When an added Ga atom in a-Al₂O₃ (charge +2, Fermi level at mid-gap, mean over cells' lowest sites) is calculated with DD-PBE0 on r2SCAN geometries (remark: not checked against measurements; a learned potential made the glass), the solution energy (against a free Ga atom) is -1.94 eV.
When one Cl2 molecule in fluorine-doped silicate glass (SiOF) with 7 at% F (Si₃₆F₈O₆₈ supercell) (at one cell's lowest site, centred 3.38 Å from the nearest atom of the undisturbed glass, closest contact Cl to F 2.82 Å) is calculated with r2SCAN+rVV10 (remark: not checked against measurements; the glass is a bond-switching model), the solution energy (from the free gas, negative if bound) is -0.54 eV and the zero-point correction to the solution energy is 0.02 eV.
We ran r2SCAN+rVV10 on rescaled r2SCAN geometries on one F atom captured by the Hf monovacancy in hafnium(III) nitride (space group Fm3̄m, No. 225) (F next to 3 Hf and 4 N, including the vacancy's formation, F taken from F2 gas, removed Hf referred to the pure element) (remark: not checked against measurements) and found that its solution energy (without zero-point energy) is -0.01 eV and its solution energy (with zero-point energy from r2SCAN) is 0.04 eV.
We ran r2SCAN+rVV10 on rescaled r2SCAN geometries on an O interstitial defect (Oᵢ) in titanium trialuminide (space group I4/mmm, No. 139) (most stable site, O taken from O2 gas) (remark: not checked against measurements) and found that its solution energy (without zero-point energy) is -2.36 eV and its solution energy (with zero-point energy from r2SCAN) is -2.34 eV.
When interstitial Ru in Ta2C (space group P-3m1) is calculated with PBEsol on r2SCAN geometries (remark: not checked against measurements; a lower, disordered structure isn't counted), the solution energy (against bulk Ru) is 6.31 eV.
We ran r2SCAN on interstitial Cu in W2C (space group P-31m) (remark: not checked against measurements) and found that its solution energy (against bulk Cu) is 3.37 eV.
When substitutional Ge on the Ta site (Ge_Ta) in tantalum disilicide (space group P6₂22, No. 180) is calculated with optB86b-vdW on r2SCAN geometries (remark: not checked against measurements), the solution energy (against bulk Ge and bulk Ta) is 4.57 eV.
We ran r2SCAN on one C atom captured by the Si monovacancy in ruthenium monosilicide (space group Pm3̄m, No. 221) (C next to 1 Si and 4 Ru, including the vacancy's formation, C taken from CH4 with release of H2, removed Si referred to the pure element) (remark: not checked against measurements) and found that its solution energy (without zero-point energy) is 4.26 eV and its solution energy (with zero-point energy) is 3.70 eV.
We ran optB86b-vdW on r2SCAN geometries on Ti on Si's site in MoSi2 (space group I4/mmm) (remark: not checked against measurements; may not be converged with the cell's size) and found that its solution energy (against bulk Ti and bulk Si) is 0.81 eV.
We ran PBEsol on r2SCAN geometries on an added La atom in a-Si₂N₂O (charge +1, Fermi level at mid-gap, mean over cells' lowest sites) (remark: not checked against measurements; a learned potential made the glass; the guest binds to a flaw of the glass in some cells; the glass settled further in some cells) and found that its solution energy (against bulk La) is -2.60 eV and its solution energy (against a free La atom) is -7.34 eV.
We ran r2SCAN on Al on Ru's site in RuTi (space group Pm-3m) (rich limits set by the pure elements or spontaneous vacancies, ignoring other compounds) (remark: not checked against measurements) and found that its solution energy (Ru-rich, Al from bulk Al) is 1.05 eV and its solution energy (Ti-rich, Al from bulk Al) is -0.65 eV.
We ran optB86b-vdW on r2SCAN geometries on a substitutional Co dopant (Co_W) in wolfram (space group Pm3̄n, No. 223) (the lowest of the inequivalent sites) (remark: not checked against measurements) and found that its solution energy (against bulk Co) is 0.49 eV.
We ran PBE0-D3(BJ) on r2SCAN+rVV10 geometries on one CO2 molecule in B/P co-doped amorphous silica (3 B and 2 P per 14 Si, Si₂₈B₆P₄O₇₅ supercell) (at one cell's lowest site, centred 2.95 Å from the nearest atom of the undisturbed glass, closest contact C to O 2.94 Å) (remark: not checked against measurements; the glass is a bond-switching model) and found that its solution energy (from the free gas, negative if bound) is -0.38 eV.
When an extra Ag atom in amorphous Ti38B25N37 (relaxed from the largest voids, mean over sites) is calculated with PBEsol on r2SCAN geometries (remark: not checked against measurements; a learned potential made the glass), the solution energy (against bulk Ag) is 1.60 eV.
We ran r2SCAN on a Si interstitial defect (Siᵢ) in tantalum heminitride (space group P3̄1m, No. 162) (remark: not checked against measurements; it pushes an atom of N off its site) and found that its solution energy (against bulk Si) is 4.32 eV.
When one F atom captured by the Al monovacancy in rhodium aluminide (space group Pm3̄m, No. 221) (F next to 8 Rh and 6 Al, including the vacancy's formation, F taken from HF with release of H2, removed Al referred to the pure element) is calculated with PBEsol on rescaled r2SCAN geometries (remark: not checked against measurements), the solution energy (without zero-point energy) is 4.26 eV and the solution energy (with zero-point energy from r2SCAN) is 4.17 eV.
When an extra Ga atom in porous organosilicate glass (SiCOH) with two methyl groups to three Si (charge +1, Fermi level at mid-gap, mean over cells' lowest sites) is calculated with PBEsol on r2SCAN geometries (remark: not checked against measurements; the glass is a bond-switching model), the solution energy (against bulk Ga) is 1.38 eV and the solution energy (against a free Ga atom) is -1.68 eV.
When one CH4 molecule in hydrogen-free a-SiOC containing 9 at.% carbon (Si₄₂C₁₀O₆₄ cell) (at one cell's lowest site, centred 3.34 Å from the nearest atom of the undisturbed glass, closest contact H to O 2.77 Å) is calculated with rev-vdW-DF2 on r2SCAN+rVV10 geometries (remark: not checked against measurements; the glass is a bond-switching model), the solution energy (from the free gas, negative if bound) is -0.35 eV.
When an extra Mg atom in amorphous Ru37Ta37N26 (relaxed from the largest voids, mean over sites) is calculated with RPBE on r2SCAN geometries (remark: not checked against measurements; a learned potential made the glass), the solution energy (against bulk Mg) is 0.57 eV.
When substitutional Sn on the Al site (Sn_Al) in copper dialuminide (space group I4/mcm, No. 140) is calculated with optB86b-vdW on r2SCAN geometries (remark: not checked against measurements), the solution energy (against bulk Sn and bulk Al) is 0.57 eV.
When an added W atom in a-W₃₉Si₂₃N₃₈ (relaxed from the largest voids, mean over sites) is calculated with RPBE on r2SCAN geometries (remark: not checked against measurements; a learned potential made the glass; the glass settled further at some sites), the solution energy (against bulk W) is 0.60 eV.
We ran rev-vdW-DF2 on r2SCAN+rVV10 geometries on one CO molecule in hydrogenated amorphous carbon (a-C:H) with 36% H (modelled as C96H54) (at one cell's lowest site, centred 2.3 Å from the nearest atom of the undisturbed glass, closest contact O to H 2.38 Å) (remark: not checked against measurements; the glass is a bond-switching model; for the intact gas, which may also react with the glass) and found that its solution energy (from the free gas, negative if bound) is -0.13 eV.
When one NO molecule in a-SiC:H (42 at.% H, Si₄₀C₄₄H₆₀) (at one cell's lowest site, centred 2.11 Å from the nearest atom of the undisturbed glass, closest contact N to H 1.88 Å) is calculated with PBE0-D3(BJ) on r2SCAN+rVV10 geometries (remark: not checked against measurements; the glass is a bond-switching model; the search can miss sites where the gas takes an electron or reacts), the solution energy (from the free gas, negative if bound) is -0.09 eV.
We ran rev-vdW-DF2 on r2SCAN+rVV10 geometries on one H2O molecule in Al₃O₃N in the amorphous state (at one cell's lowest site, centred 1.6 Å from the nearest atom of the undisturbed glass, closest contact H to O 1.52 Å) (remark: not checked against measurements; a learned potential made the glass; bonds of the glass change; for the intact gas, which may also react with the glass) and found that its solution energy (from the free gas, negative if bound) is 0.33 eV.
We ran r2SCAN+rVV10 on one Ar atom in borosilicate glass with four B to 15 Si (modelled as Si30B8O72) (at one cell's lowest site, centred 3.3 Å from the nearest atom of the undisturbed glass, closest contact Ar to B 3.33 Å) (remark: not checked against measurements; the glass is a bond-switching model) and found that its solution energy (from the free gas, negative if bound) is -0.27 eV and its zero-point correction to the solution energy is 0.01 eV.
We ran PBE0-D3(BJ) on r2SCAN+rVV10 geometries on one Kr atom in ZrO₂ in the amorphous state (at one cell's lowest site, centred 2.1 Å from the nearest atom of the undisturbed glass, closest contact Kr to O 2.70 Å) (remark: not checked against measurements; a learned potential made the glass; bonds of the glass change) and found that its solution energy (from the free gas, negative if bound) is 1.59 eV.
We ran r2SCAN on r2SCAN+rVV10 geometries on one He atom in amorphous organosilicate dielectric (SiCOH) averaging 0.67 methyl groups per silicon atom (simulated as Si₂₇C₁₈O₄₅H₅₄) (at one cell's lowest site, centred 2.35 Å from the nearest atom of the undisturbed glass, closest contact He to H 2.47 Å) (remark: not checked against measurements; the glass is a bond-switching model) and found that its solution energy (from the free gas, negative if bound) is 0.01 eV.
When C trapped at a vacancy of Si in Ni3Si (space group Pm-3m) (C next to 4 Ni, including the vacancy's formation, C taken from diamond, removed Si referred to the pure element) is calculated with r2SCAN (remark: not checked against measurements), the solution energy (without zero-point energy) is 4.39 eV.
We ran optB86b-vdW on r2SCAN geometries on substitutional Al on the Mo site (Al_Mo) in molybdenum monophosphide (space group P6̄m2, No. 187) (remark: not checked against measurements) and found that its solution energy (against bulk Al and bulk Mo) is 2.25 eV.
When an added K atom in a-Ta₃₆Si₁₄N₅₀ (relaxed from the largest voids, mean over sites) is calculated with RPBE on r2SCAN geometries (remark: not checked against measurements; a learned potential made the glass; the glass settled further at some sites), the solution energy (against bulk K) is 1.62 eV.
We ran PBEsol on rescaled r2SCAN geometries on interstitial F in PtAl2 (space group Fm-3m) (most stable site, F next to 2 Al and 1 Pt, F taken from F2 gas) (remark: not checked against measurements; a lower, broken-up form of the interstitial isn't counted) and found that its solution energy (without zero-point energy) is -1.47 eV and its solution energy (with zero-point energy from r2SCAN) is -1.45 eV.
When an extra Na atom in organosilicate glass (SiCOH) with one methyl group to each Si (charge 0, mean over cells' lowest sites) is calculated with DD-PBE0 on r2SCAN geometries (remark: not checked against measurements; the glass is a bond-switching model), the solution energy (against a free Na atom) is 0.19 eV.